DFT results

We ran optB86b-vdW on r²SCAN geometries on La migration by the vacancy mechanism in VN (space group P-6m2) (on V's site, paired with a vacancy of V) (remark: not checked against measurements; a structure wasn't relaxed in its final electronic state) and found that its solute-vacancy binding energy (positive if they attract) is 2.28 eV.
When Ca diffusion by exchange with a vacancy in OsAl (space group Pm-3m) (on Al's site, paired with a vacancy of Al) is calculated with optB86b-vdW on r²SCAN geometries (remark: not checked against measurements; in the lowest pair an atom of Os has filled the Al vacancy and left its own site empty), the solute-vacancy binding energy (positive if they attract) is 0.72 eV.
When In diffusion by exchange with a vacancy in RhSi (space group Pnma) (on Si's site, paired with a vacancy of Si, axes b < a < c) is calculated with DFT (r2SCAN) (remark: not checked against measurements), the solute-vacancy binding energy (positive if they attract) is 0.42 eV.
When Ir diffusion by exchange with a vacancy in TiSi2 (space group Cmcm) (on Si's site, paired with a vacancy of Si, axes a < c < b) is calculated with optB86b-vdW on r²SCAN geometries (remark: not checked against measurements), the solute-vacancy binding energy (positive if they attract) is -0.13 eV.